First-principles data

| compound | symmetry | case | theory | net unpaired spin inside the atomic Voronoi polyhedron [electrons] |
|---|---|---|---|---|
| diamond cubic Si | Fd-3m | B on Si's site next to interstitial Fe, charge 0, spin 3/2, about C3v symmetry, nucleus: Si with 1 B at 2.07 Å and 3 Si at 2.39 Å, 4.33 Å from the atom with the most spin | DD-PBE0 on HSE06 geometries | 0.021 |